{"compound": "calcium zinc gallium nitride CaZn2Ga2N4", "space_group": "Cm", "method": "DFT (r2SCAN)", "E_f [eV per atom]": -0.5}